compound & space group & functional & result \\
\hline
Fe(NH$_3$)$_2$PO$_4$ & Pnma & r²SCAN+U & a-axis hole mass m$_h$,a 19 m0; hole effective mass along b 23 m0; effective hole mass along the crystallographic c axis 30 m0 \\
Ca$_6$In$_5$Bi & Cmmm & DFT-r2SCAN & reflectivity at 450 nm 55 %; reflectivity at 550 nm 57 %; reflectivity at 633 nm 65 %; reflectivity at 650 nm 65 % \\